Calculated properties

monoclinic Cs1 F2 Li1 [C2/c], element: Cs by r2SCAN => average Cs 3d5/2 screening shift 1.84 eV
tetragonal F12 K2 Ni3 [P-4m2] by r2SCAN+U => volume per atom 13.6 Å^3/atom
cubic Ba1 La1 O6 Tl1 W1 [F-43m] by HSE06 => calculated energy band gap 3.36 eV
MoAs2P2 [C2/c] by r2SCAN => formation energy from the elements -0.20 eV atom⁻¹